Compound; Theory; Remark; Adatom binding energy relative to the free atom (negative = bound) [eV]
Co on Ir(111)-supported pseudomorphic bilayer Pt (one adatom); r2SCAN+rVV10; "this method missed its lab check on metal adatoms; the added element's arrangement is assumed"; -3.992
a single Ag adatom on bare GaAs(110); rev-vdW-DF2; the same calculation in r2SCAN+rVV10 missed its lab check on metal adatoms; -1.616
a single Zr adatom on monolayer 1T-ZrS2; r2SCAN+rVV10; "this method missed its lab check on metal adatoms; may depend on the cell and k-mesh"; -5.446
Rh/1T-PtS2 monolayer (single adatom); PBEsol; the same calculation in r2SCAN+rVV10 missed its lab check on metal adatoms; -3.892
a single W adatom on Mo(110) with Pb in a quarter of its top layer; PBEsol; "the same calculation in r2SCAN+rVV10 missed its lab check on metal adatoms; the adatom is metastable, as it's lower once it enters or rearranges the surface; the added element's arrangement is assumed"; -6.470
a single Pt adatom on Ta(110) under 1.5% of biaxial compression; PBEsol; the same calculation in r2SCAN+rVV10 missed its lab check on metal adatoms; -7.664
single adsorbed iridium atom on (111)-oriented aluminum strained 1.5% in biaxial tension; RPBE; "the same calculation in r2SCAN+rVV10 missed its lab check on metal adatoms; the adatom is metastable, as it's lower once it enters or rearranges the surface; it's partly embedded in the top layer"; -6.452
C monomer on Nb(100); PBEsol; not checked against measurements; -10.066
Ni/1T-SnS2 monolayer (single adatom); PBEsol; the same calculation in r2SCAN+rVV10 missed its lab check on metal adatoms; -5.238
Ni monomer on Ag(100); r2SCAN+rVV10; this method missed its lab check on metal adatoms; -2.947
Mn/1T-HfSe2 monolayer (single adatom); r2SCAN+rVV10; "this method missed its lab check on metal adatoms; may depend on the cell and k-mesh"; -2.178
Mn adatom (single, isolated) on monolayer h-BN; PBEsol; the same calculation in r2SCAN+rVV10 missed its lab check on metal adatoms; -0.082
Ru/Pt(111) (single adatom, 1.5% biaxial compression); PBEsol; the same calculation in r2SCAN+rVV10 missed its lab check on metal adatoms; -5.104
one adsorbed V atom on an Pd(100) substrate; PBEsol; "the same calculation in r2SCAN+rVV10 missed its lab check on metal adatoms; the adatom is metastable, as it's lower once it enters or rearranges the surface"; -6.356
single B adatom supported on a WSe2 monolayer sheet; PBEsol; "not checked against measurements; the adatom is metastable, as it's lower once it enters or rearranges the surface"; -2.604
isolated Pt atom on F–Si(111) with one F bonded to every outermost Si atom; rev-vdW-DF2; "the same calculation in r2SCAN+rVV10 missed its lab check on metal adatoms; the adatom is metastable, as it's lower once it enters or rearranges the surface; it lies within the top layers, so is no ordinary adatom; an idealized termination"; -4.677